Simulation summary

At the DSH level, HgBa2O2Cl2 (space group No. 12) (same cell size and shape as Sr2HgO2Cl2) shows a computed band gap of 6.84 eV.

At the evGW@r2SCAN level, BiTeS2 (space group No. 5) shows a computed band gap of 1.21 eV.